Computed values

CoMnTe [F-43m]; r²SCAN; unscreened Drude plasma energy: 3.87 eV; lowest-energy plasmon: 19.34 eV; solar absorptivity of the opaque material: 56 %; visible light transmittance of a 10 nm film: 27 %; average interband dielectric loss factor ε″ over the 800–2500 nm band: 5.6
rhombohedral P₃S₄SeY₈ [R3̄m]; r²SCAN; unscreened Drude plasma energy: 4.34 eV; minimum Drude plasma frequency over polarization directions: 4.28 eV; lowest-energy plasmon: 2.08 eV; spectral width of the transmission window above the plasmon: 0.26 eV; plasmonic FOM (−Re ε/Im ε) at 633 nm: 1.0; solar absorptivity of the opaque material: 42 %
monoclinic Ag₈AlGa₂ [C2/m]; r²SCAN; unscreened Drude plasma energy: 7.16 eV; minimum Drude plasma frequency over polarization directions: 6.83 eV; lowest-energy plasmon: 9.12 eV; plasmonic FOM (−Re ε/Im ε) at 633 nm: 1.3; solar absorptivity of the opaque material: 21 %; visible light transmittance of a 10 nm film: 29 %
hexagonal LaP₂Pd₂Sr [P6₃/mmc]; r²SCAN; unscreened Drude plasma energy: 3.72 eV; minimum Drude plasma frequency over polarization directions: 0.49 eV; lowest-energy plasmon: 13.70 eV; solar absorptivity of the opaque material: 55 %; visible light transmittance of a 10 nm film: 37 %; width of the hyperbolic region: 0.37 eV
monoclinic Bi₂In₅Sn₄ [C2/m]; r²SCAN; unscreened Drude plasma energy: 6.44 eV; minimum Drude plasma frequency over polarization directions: 5.32 eV; lowest-energy plasmon: 12.33 eV; plasmonic FOM (−Re ε/Im ε) at 633 nm: 2.0; solar absorptivity of the opaque material: 13 %; visible light transmittance of a 10 nm film: 15 %
tetragonal HfMn₄Ta₃ [P4/mmm]; r²SCAN; unscreened Drude plasma energy: 4.61 eV; minimum Drude plasma frequency over polarization directions: 4.22 eV; lowest-energy plasmon: 21.73 eV; solar absorptivity of the opaque material: 45 %; visible light transmittance of a 10 nm film: 12 %; width of the hyperbolic region: 0.00 eV
trigonal LaMgPd₂Si₂ [P3̄m1]; r²SCAN; unscreened Drude plasma energy: 5.17 eV; minimum Drude plasma frequency over polarization directions: 4.09 eV; lowest-energy plasmon: 14.68 eV; plasmonic FOM (−Re ε/Im ε) at 633 nm: 0.26; solar absorptivity of the opaque material: 43 %; visible light transmittance of a 10 nm film: 44 %
V4FeRu5 [P4/mmm]; r²SCAN; unscreened Drude plasma energy: 4.39 eV; minimum Drude plasma frequency over polarization directions: 3.57 eV; lowest-energy plasmon: 10.70 eV; solar absorptivity of the opaque material: 38 %; visible light transmittance of a 10 nm film: 11 %; width of the hyperbolic region: 0.00 eV
orthorhombic SiTaZr [Pnma]; r²SCAN; unscreened Drude plasma energy: 3.23 eV; minimum Drude plasma frequency over polarization directions: 2.60 eV; lowest-energy plasmon: 18.94 eV; solar absorptivity of the opaque material: 46 %; visible light transmittance of a 10 nm film: 24 %; width of the hyperbolic region: 0.00 eV
tetragonal FeMnTi₂ [P4/mmm]; r²SCAN; unscreened Drude plasma energy: 4.83 eV; minimum Drude plasma frequency over polarization directions: 4.77 eV; lowest-energy plasmon: 10.23 eV; solar absorptivity of the opaque material: 43 %; visible light transmittance of a 10 nm film: 18 %; width of the hyperbolic region: 0.00 eV
monoclinic Ga₂Sc₂Zn₃ [C2/m]; r²SCAN; unscreened Drude plasma energy: 4.44 eV; minimum Drude plasma frequency over polarization directions: 3.87 eV; lowest-energy plasmon: 14.04 eV; solar absorptivity of the opaque material: 44 %; visible light transmittance of a 10 nm film: 24 %; width of the hyperbolic region: 0.00 eV
tetragonal AgIn₂Mg₃ [P4/mmm]; r²SCAN; unscreened Drude plasma energy: 8.24 eV; minimum Drude plasma frequency over polarization directions: 7.79 eV; lowest-energy plasmon: 10.87 eV; plasmonic FOM (−Re ε/Im ε) at 633 nm: 1.7; solar absorptivity of the opaque material: 14 %; visible light transmittance of a 10 nm film: 20 %
monoclinic Au₄Ga₂Mg₃ [C2/m]; r²SCAN; unscreened Drude plasma energy: 6.78 eV; minimum Drude plasma frequency over polarization directions: 6.61 eV; lowest-energy plasmon: 9.87 eV; plasmonic FOM (−Re ε/Im ε) at 633 nm: 0.86; solar absorptivity of the opaque material: 25 %; visible light transmittance of a 10 nm film: 21 %
hexagonal CaIn₂LaPt₄ [P6̄m2]; r²SCAN; unscreened Drude plasma energy: 4.69 eV; minimum Drude plasma frequency over polarization directions: 4.18 eV; lowest-energy plasmon: 11.61 eV; plasmonic FOM (−Re ε/Im ε) at 633 nm: 0.41; solar absorptivity of the opaque material: 37 %; visible light transmittance of a 10 nm film: 36 %
monoclinic AgBi [P2₁/m]; r²SCAN+rVV10; unscreened Drude plasma energy: 7.36 eV; minimum Drude plasma frequency over polarization directions: 7.16 eV; lowest-energy plasmon: 10.62 eV; plasmonic FOM (−Re ε/Im ε) at 633 nm: 0.66; solar absorptivity of the opaque material: 27 %; visible light transmittance of a 10 nm film: 22 %
Nb6PtSn [Pm-3]; r²SCAN; unscreened Drude plasma energy: 3.04 eV; lowest-energy plasmon: 20.02 eV; plasmonic FOM (−Re ε/Im ε) at 633 nm: 0.20; solar absorptivity of the opaque material: 34 %; visible light transmittance of a 10 nm film: 14 %; average interband dielectric loss factor ε″ over the 800–2500 nm band: 58